Calculated properties

[r2SCAN+rVV10] dried amorphous SiO2, with strained, exposed Si and 1.4 free OH per nm², surface O atom (bonded to H and Si; donating an H bond to S; 1.3 Å below the adsorbate-free surface's top heavy atom) beside reacted EtSH (split into C2H5S (on Si) and H (on O)), coverage 0.69 per nm² (remark: one small patch, and a learned potential made the glass; the surface is metastable, as it has a lower form; other products may be lower): O–H bond length = 0.98 Å, O–Si bond length = 1.60 Å, H···S hydrogen-bond length (as donor) = 2.11 Å